First-principles data

crystal & symmetry & functional & energy of formation [eV/atom] \\
\hline
PtZnZr & Cmcm & r2SCAN meta-GGA & -0.91 \\
AgHfNZr2 & P4/mmm & r2SCAN meta-GGA & -0.81 \\
Ac3Cu2CmO8 & P4mm & r2SCAN meta-GGA & -2.77 \\
CoCuTi2 & P4/mmm & r2SCAN meta-GGA & -0.22 \\
AuSi3V12 & Pmmm & r2SCAN meta-GGA & -0.40 \\
Cr3Na3S8Sn & R-3m & r2SCAN meta-GGA & -1.12 \\
Bi3PSr6 & P2_1/c & r2SCAN+rVV10 & -1.11 \\
Sr3CaMn2FeO10 & I4mm & r2SCAN+U & -2.51 \\
Ag2SeF6 & P42/mnm & r2SCAN meta-GGA & -1.46 \\
Ca2Ni5Zn12 & R-3m & r2SCAN meta-GGA & -0.25 \\
Ni12Pt2Ge7 & P-6 & r2SCAN meta-GGA & -0.24 \\
Rh6IrPd & P4/mmm & r2SCAN meta-GGA & 0.02 \\
CoGe8Y4 & Pmm2 & r2SCAN meta-GGA & -0.65 \\
Bi2IO4Sc & P4/mmm & r2SCAN meta-GGA & -1.97 \\
NiRhSi2 & P4mm & r2SCAN meta-GGA & -0.57 \\
Co2PtSe6 & C2/m & r2SCAN+rVV10 & -0.31 \\
AgMgO6Se2 & C2/m & r2SCAN meta-GGA & -1.12 \\
V5Ga5Al2 & C2/m & r2SCAN meta-GGA & -0.21 \\
BiMgO3 & R-3 & r2SCAN meta-GGA & -1.75 \\
AgO2Rh & P6_3/mmc & r2SCAN meta-GGA & -0.72 \\
Al3Ge2Mg3Pt & P-62m & r2SCAN meta-GGA & -0.50 \\
GeRhSc & Pnma & r2SCAN meta-GGA & -1.05 \\
Ga5Sn & Immm & r2SCAN meta-GGA & 0.14 \\
Cs4FeO5Rb2Zn & Cm & r2SCAN+U & -1.44 \\